Simulation summary

| formula | space group | case | functional | result |
|---|---|---|---|---|
| SnGeS2 | Pmn21 | Bi substituting for Sn, 25% Bi | rev-vdW-DF2 | unit-cell edge length a 3.800 Å; length of lattice vector b 11.02 Å; cell length c 4.357 Å; mean distance between the dopant and its 3 nearest neighbours 2.816 Å; relative change in mean atomic volume 0.224 % |
| RuNi | R-3m | - | PBE | unit-cell edge length a 2.620 Å; cell length c 12.62 Å; density ρ 10.62 g/cm3; mean nearest-neighbor separation 2.590 Å; minimum distance between any two atoms 2.590 Å |
| ordered In0.8Ga0.2As | Imm2, #44 | tin on the arsenic site (Sn_As) (next to 4 In), Sn doping level: 10% | r²SCAN | unit-cell edge length a 4.221 Å; length of lattice vector b 21.57 Å; cell length c 6.121 Å; mean distance between the dopant and its 4 nearest neighbours 2.772 Å; relative change in mean atomic volume 2.128 % |
| Al4GeO8 | C2/m | Sn substituting for Al (6-fold site), 1 in 8 | r²SCAN | unit-cell edge length a 12.04 Å; length of lattice vector b 2.984 Å; cell length c 9.315 Å; mean distance between the dopant and its 6 nearest neighbours 2.163 Å; relative change in mean atomic volume 6.735 % |